Computed values

c-boron nitride, nitrogen-on-boron antisite, charge +1, spin 1/2, about C3v symmetry, nucleus: B with 4 N at 1.55 to 1.57 Å, 3.79 Å from the atom with the most spin, mean of 3 alike
functional: r2SCAN on HSE06 geometries
remark: in a test radical the isotropic part was over 25% off the all-electron value
a_iso(¹¹B): 4.09 MHz
¹¹B anisotropic hyperfine constant b (A∥ = a + 2b): 0.76 MHz